First-principles data

According to r2SCAN, RuNiSi (F4̄3m) has a shear modulus (Hill average) of 8.15 GPa, a Young's modulus (Hill average) of 24.15 GPa, an elastic constant C11 of 228.2 GPa, an elastic constant C12 of 200.5 GPa and an elastic constant C44 of 5.62 GPa.
At the LDA level, ZnCd2Hg3S3Te3 (Cm) (+1% biaxial strain in the (001) plane) shows an energy relative to the unstrained cell of 1.632 meV/atom and a mean in-plane stress, positive in tension of 0.931 GPa.
According to rVV10, W3MoSe8 (P-6m2) has a lattice constant a of 3.353 Å, a lattice constant c of 26.34 Å, a density of 8.286 g/cm³ and a mean distance to the nearest neighbour of 2.572 Å.
At the PBE level, RuRhAl2 (P2/m) shows an energy of formation of -0.9 eV/atom.
At the PET-OMat-S (machine-learned potential) level, In₄Al₂N₃P₃ (Cm) (+6.75% shear deformation between [010] and [100]) shows an energy relative to the unstrained cell of 10.19 meV/atom and a shear stress of 2.488 GPa.
At the PBE0@PBE level, Al3SbP2 (Cc) shows a calculated smallest direct gap of 2.493 eV.
According to optB86b-vdW, CdMn3Te4 (P-3m1) (at 6 GPa) has a calculated band gap of 0.0 eV.
At the LDA level, SbVS4 (P-6m2) (on the lattice of SbVSe4) shows a net moment of 0.1 μB/atom.